With PBEsol+D3(BJ), we obtain for rhombohedral Au$_{2}$InSb (R-3m) a density of states within about 0.2 eV of the Fermi level of 0.453 states/eV per atom and a mean Fermi velocity of 10.80 10⁵ m/s.
With r2SCAN+D4, we obtain for the rhombohedral Al$_{3}$Ag$_{2}$(10-11) surface (R-3m) (7.6 Å film) a density of states within about 0.2 eV of the Fermi level of 0.310 states/eV per atom.
Calculations on La2Ni4P3 (I-4m2) with r2SCAN+rVV10 yield a density of states within about 0.2 eV of the Fermi level of 0.269 states/eV per atom.
With hybrid DFT (HSE06), we obtain for the monoclinic Hf$_{3}$Co$_{2}$Ge$_{4}$(010) surface (C2/m) (7.9 Å film) a density of states within about 0.2 eV of the Fermi level of 0.282 states/eV per atom, a spin polarisation near the Fermi level of -2.83 % and a largest spin moment on one atom of 1.778 μB.
Calculations on tetragonal CrV$_{8}$ (I4/mmm) with DFT (r2SCAN) yield a density of states within about 0.2 eV of the Fermi level of 1.507 states/eV per atom.
Calculations on trigonal Al$_{2}$Nb$_{3}$ZrC$_{2}$ (P3m1) with DFT (r2SCAN) yield a density of states within about 0.2 eV of the Fermi level of 0.385 states/eV per atom.
Calculations on the (11-20) surface of Sc4InBiN2 (P-6m2) (6.6 Å film) with r2SCAN+SOC yield a density of states within about 0.2 eV of the Fermi level of 0.726 states/eV per atom.
Calculations on tetragonal Cu$_{2}$NiMn (I4/mmm) with DFT (LDA) yield a density of states within about 0.2 eV of the Fermi level of 0.487 states/eV per atom, a mean Fermi velocity of 4.573 10⁵ m/s, a spin polarisation near the Fermi level of -4.32 % and a largest spin moment on one atom of 3.171 μB.
Calculations on the tetragonal RhIr$_{2}$Cr(100) surface (I4/mmm) (5.7 Å film) with DFT (LDA) yield a density of states within about 0.2 eV of the Fermi level of 1.360 states/eV per atom, a spin polarisation near the Fermi level of 9.06 % and a largest spin moment on one atom of 2.547 μB.
With DFT-PBEsol, we obtain for the (100) surface of Sr2Sb2Te (I4/mmm) (6.4 Å film) (remark: doubtful) a density of states within about 0.2 eV of the Fermi level of 0.516 states/eV per atom.
With DFT-PBEsol, we obtain for the (11-20) surface of Zr2Nb2C3 (R-3m) (6.4 Å film) a density of states within about 0.2 eV of the Fermi level of 0.717 states/eV per atom.
Calculations on the (10-10) surface of Zr2NbCN2 (P-3m1) (11.1 Å film) with optB88-vdW yield a density of states within about 0.2 eV of the Fermi level of 0.419 states/eV per atom.